First-principles data

compound; symmetry; system; theory; remark; result
PbGe3Se4; Pm, no. 6; biaxially strained by +3% in the (001) plane; rev-vdW-DF2; -; theoretical min. direct gap 0.811 eV
Hg2MgTe3; P3m1, no. 156; -; AM05; doubtful: the k-mesh, or the interpolation on it, may be too coarse; "Voigt–Reuss–Hill shear modulus 12.08 GPa; Young's modulus (Voigt–Reuss–Hill average) 32.74 GPa; C11 59.81 GPa; C12 31.19 GPa; C13 24.81 GPa; C33 58.20 GPa"
TiMn2; P63/mmc; -; LAK; -; theoretical energy gap 0.0 eV
Lu4Ag2LiCuS8; Cm, no. 8; -; DFT (PBEsol); -; "lattice parameter a 12.64 Å; cell parameter along the b axis 7.711 Å; c 9.205 Å; crystal density 6.319 g/cm^3; average nearest-neighbour interatomic distance 2.424 Å; angle between the a and c axes of the conventional cell 133.3 deg"